Relaxed structures from a DFT study of an α-In2Se3-type monolayer of Ga2Se3; at -2% biaxial strain

They can include metastable forms, forms that only their symmetry keeps from distorting, and reference structures, such as a clean host or a free molecule. Many lattices were held, and may come from another functional.

A free-standing sheet (2 Ga and 3 Se atoms), relaxed in r2SCAN+rVV10:
5
Lattice="3.2048 -1.8503 0 3.2048 1.8503 0 0 0 21" pbc="T T F"
Se 2.498 -1.204 7.261
Ga 1.397 0.656 8.445
Se 2.443 0.317 10.5
Ga 4.831 -0.798 12.555
Se 3.788 1.029 13.739

A free-standing sheet (2 Ga and 3 Se atoms), relaxed in r2SCAN:
5
Lattice="3.2193 -1.8586 0 3.2193 1.8586 0 0 0 21" pbc="T T F"
Se 2.534 -1.179 7.253
Ga 1.428 0.691 8.428
Se 2.433 0.33 10.5
Ga 4.838 -0.839 12.572
Se 3.791 0.998 13.747

A free-standing sheet (2 Ga and 3 Se atoms), relaxed in PBEsol:
5
Lattice="3.2004 -1.8478 0 3.2004 1.8478 0 0 0 21" pbc="T T F"
Se 2.403 -1.319 7.298
Ga 1.303 0.53 8.498
Se 2.506 0.278 10.5
Ga 4.886 -0.654 12.502
Se 3.838 1.165 13.702

A free-standing sheet (2 Ga and 3 Se atoms), relaxed in LDA:
5
Lattice="3.1704 -1.8304 0 3.1704 1.8304 0 0 0 21" pbc="T T F"
Se 5.202 0.031 7.456
Ga 0.962 -0.025 8.688
Se 2.597 0.209 10.5
Ga 5.152 -0.088 12.312
Se 0.883 -0.127 13.544
